Calculated properties

With LAK on r²SCAN geometries, we obtain for an In atom (bonded to 6 O; 3.86 Å from the defect) at an O vacancy holding two H (charge 0; as two H on metals; the missing O was bonded to 2 Ga and 1 Zn; nearest metals Ga at 1.9 Å, Zn at 2.1 Å, Ga at 2.5 Å, Ga at 3.1 Å and Zn at 3.4 Å) in amorphous form of InGaZnO4 (remark: such values missed their lab check, which had only other elements; a learned potential made the glass; the sign means little, as η is near 1) a quadrupole coupling C_Q of ¹¹⁵In of 203 MHz. With rev-vdW-DF2//r²SCAN+rVV10, we obtain for the reaction MoO2Cl2 → MoO2Cl* + Cl* at a full inhibitor layer of methanethiol (bound by MeSH → CH3S* + ½ H2; 7.8 per nm²) on clean (110) surface of molybdenum (in-plane cell area 1.54 nm²) (remark: not checked against measurements; a product has no bond to the surface, and might desorb; includes a rearrangement of the surface; the inhibitors move aside, over an unknown barrier) a reaction energy (from the separated reactants to the adsorbed products) of -0.67 eV. Calculations on a pair made of a F dopant on an O site and a W dopant on a Hf site (F_O–W_Hf) in monoclinic HfZrO4 (space group Pc) (ordered alloy, lowest-energy configuration for each charge state) with HSE06 (remark: the supercell may bias an open shell's anisotropy; not checked against measurements) yield a slope of the formation energy with tensile biaxial strain in the (001) plane (charge 0) of -37 meV/% and a slope of the formation energy with tensile strain under uniaxial stress along [100] (charge 0) of -26 meV/%. With PBEsol, we obtain for a substitutional Sb atom (Sb_Rh) in fcc Rh (remark: this method missed its lab check) an isotropic principal value of the elastic dipole (positive if it expands the crystal) of 10.1 eV.